Simulation summary

Within transition-state theory with Eckart tunneling on PW6B95-D3(BJ)//ωB97X-D3(BJ), the gas-phase oxidative addition of HCl to Mo(C6H6)(CO)2 to form MoH(C6H6)Cl(CO)2 (remark: the same calculation in ωB97M-V missed its lab check on rates; in ωB97M-V at 300 °C it's limited by collisions, so only an upper bound; part of the path wasn't followed, so the barrier may be higher; overstated, as the saddle lies below the reactants; may be far slower at low pressure) is found to have a log10 of the rate constant in cm³ molecule⁻¹ s⁻¹ (100 °C, high-pressure limit) of -9.4, a log10 of the rate constant in cm³ molecule⁻¹ s⁻¹ (200 °C, high-pressure limit) of -9.4, a log10 of the rate constant in cm³ molecule⁻¹ s⁻¹ (300 °C, high-pressure limit) of -9.3 and a log10 of the rate constant in cm³ molecule⁻¹ s⁻¹ (400 °C, high-pressure limit) of -9.3. A surface Hf atom (bonded to 6 O and H; 1.9 Å below the adsorbate-free surface's top heavy atom) beside intact adsorbed SiH3Cl on hydroxylated monoclinic HfO2(-111), with 2.3 terminal OH and 2.3 bridging OH per nm² (coverage 0.76 per nm²) was studied in HSE06 ΔSCF on r2SCAN+rVV10 geometries (remark: its lab check passed, but had no case like this; partly dissociated, with a bond stretched by over 18%; its calibration, in a metal, may not carry over; at best metastable, as a reacted form is lower; less sure for a transition metal in a compound), where its core-level Hf 4f7/2 binding energy (from the vacuum level of the adsorbate-free surface, calibrated to one measured line) equals 21.37 eV. Within r2SCAN ΔSCF on r2SCAN+rVV10 geometries, a Cl atom (bonded to 3 Zn of the surface) of reacted SiCl4 (split into Cl3Si (on S and Zn) and Cl (on Zn)) on bare zinc-blende ZnS(110) (θ = 0.82 nm⁻²) (remark: not checked against measurements; other products may be lower) is found to have a core-level Cl 2p3/2 binding-energy shift (relative to Cl bonded to Si in gaseous SiCl4) of -2.00 eV, an initial-state part of the Cl 2p3/2 shift (relative to Cl bonded to Si in gaseous SiCl4) of 0.11 eV and a final-state (screening) part of the Cl 2p3/2 shift (relative to Cl bonded to Si in gaseous SiCl4) of -2.11 eV. Within HSE06 on r2SCAN geometries, an In atom (bonded to 5 O; to 6 O without the defect; 3.93 Å from the defect) at an O vacancy with one H 2.2 Å away (charge -1; as H on metal; the missing O was bonded to 1 In, 1 Ga and 1 Zn; the metals nearest to the vacant site are In at 1.6 Å, Ga at 1.7 Å, Zn at 2.5 Å, Zn at 2.7 Å and Ga at 3.7 Å) in InGaZnO4 (amorphous) (remark: such values missed their lab check, which had only other elements; a learned potential made the glass; metals trap two of the electrons, and in HSE06 such forms are almost never as stable as charge +1) is found to have a quadrupole coupling C_Q of ¹¹⁵In of 167 MHz. fluorine substituting for oxygen at the 180-degree domain wall on (100) in tetragonal BaTiO3 (epitaxially strained to SrTiO3 (a and b fixed), charge state q = +1, defect at fractional coordinates (0.5, 0.5, 0) of the non-polar parent cell, one defect per 65 Å² of wall, planar wall motion) was studied in r2SCAN+rVV10 (remark: not checked against measurements), where its barrier for the same area of wall without the defect equals 0.321 eV. Within optB86b-vdW, an antiparallel bilayer of MoGe2N4 midway between AbBcBbA BaAcAaB and AbBcBbA CbBaBbC stacking (anion positions in capital letters, lowest atomic plane first) (remark: not checked against measurements) is found to have an energy relative to AbBcBbA BaAcAaB stacking of 35.10 meV per unit cell and an interlayer spacing between the facing atomic planes of 2.972 Å. Within r2SCAN+rVV10, a free-standing (101) slab of polar orthorhombic (Pca21) ZrO2 with 6 cation layers (c-axis polarization, 1×2 surface periodicity, positive face gaining and negative face losing 1 O²⁻ per 74 Å²) (remark: not checked against measurements) is found to have a vacuum level at the polarization's positive face minus that at its negative face of 0.24 eV. Within DFT (PBEsol), an SnS-type monolayer of GeSe (at +2% strain along the zigzag axis with the other axis held, in a form that is relaxed from a start with the two planes slid opposite ways, and the metals close together between the chalcogens, on the polar form's lattice) (remark: not checked against measurements; the gap closes, so it's sensitive to the k-mesh) is found to have an energy relative to the polar form of 165.75 meV per 4-atom cell.